Computed values

Within DFT-r2SCAN, Ba4Cu (I4/m) is found to have a highest NQR line (Cu) of 1.89 MHz. Within r2SCAN+rVV10, Hg2MnTa2Se6 (C2/m) is found to have a highest NQR line (Mn) of 0.442 MHz. Within r2SCAN+rVV10, GaSnBiTe (R3m) is found to have a highest NQR line (Bi) of 9.08 MHz and a field gradient Vzz (Te) of -27.0 ×10²¹ V/m². Within DFT-r2SCAN, CaIrAl5 (P4/mmm) is found to have a highest NQR line (Ir) of 43.9 MHz.